Computed values

lithiomarsturite (LiCa2Mn2Si5O14(OH))
functional: r2SCAN+U
electron DOS mass mde: 0.47 m_0
effective density of states for electrons at T = 300 K: 8.1e+18 per cm³
separation between the lowest conduction band and the next one of the same spin: 0.93 eV
hole density-of-states effective mass: 18 m_0
effective density of states in the valence band at 300 K: 1.9e+21 per cm³
energy separation to the next valence band of the same spin: 0.00 eV

Sr3GaN3 in P63/m, hexagonal
functional: DFT (r2SCAN)
effective hole mass parallel to the ab plane: 12 m_0
hole mass parallel to the c-axis: 0.69 m_0

yttrium thiophosphate in P-1, triclinic
functional: r2SCAN+rVV10
effective hole mass at 11 degrees from the direction perpendicular to the a–c plane: 1.4 m_0
m* of holes at 15° from the c-axis: 2.0 m_0
effective mass of holes at 18° to the a-axis: 3.4 m_0

Hf3ZrO8 in P1
functional: r2SCAN shifted to the HSE06 gap
refractive index in the long-wavelength limit: 2.11
electronic dielectric constant: 4.43
index of refraction n for 589 nm light: 2.14
long-wavelength Δn: 0.052
birefringence value (Δn) at λ = 589 nm: 0.056
V-number: 47

Ag2Br2F in Pnma, orthorhombic
functional: DFT (r2SCAN)
wavelength of the reflectance dip: 470 nm
reflectivity at the dip: 5 %

TaNb14W in Cmmm, orthorhombic
functional: DFT (r2SCAN)
ρλ figure of merit along the worst transport axis: 6.43 ×10⁻¹⁶ Ω m²

Rb3Cu2PdF9 in C2, monoclinic
functional: r2SCAN+U
net magnetic moment μ: 0.0 μB/atom

NbZnAl2 in P4/mmm, tetragonal
functional: DFT (r2SCAN)
Nb 4d PDOS per atom integrated over occupied states: 4.9
occupied Nb 4d band center relative to the Fermi level: -2.85 eV
Zn 3d PDOS per atom integrated over occupied states: 9.9
occupied Zn 3d band center relative to the Fermi level: -8.19 eV
Al 3p PDOS per atom integrated over occupied states: 2.3
occupied Al 3p band center relative to the Fermi level: -4.38 eV

BaAg2SiSe2S2 in C2
functional: r2SCAN+rVV10
C44: 20.9 GPa
C55: 16.1 GPa
C66: 13.6 GPa
C15: -12.7 GPa
C25: -4.3 GPa
C35: -10.4 GPa

K2PuF6 in Immm, orthorhombic
functional: DFT (r2SCAN)
net magnetic moment μ: 0.4 μB/atom

YIr3B2 in P6/mmm, hexagonal
functional: DFT (r2SCAN)
lightness (L*): 80
a* coordinate in CIELAB color space: -2
b* (CIELAB color): 10
CIELAB chroma: 10

ZrGaSn in Cmcm, orthorhombic
functional: DFT (r2SCAN)
plasma frequency: 4.63 eV
Fermi velocity vF (rms): 6.05 ×10⁵ m/s
ρλ: 14.9 ×10⁻¹⁶ Ω m²
minimum plasma energy ħω_p: 3.89 eV
ħω_p (max): 5.32 eV
resistivity scaling figure of merit ρλ for the best axis: 11.3 ×10⁻¹⁶ Ω m²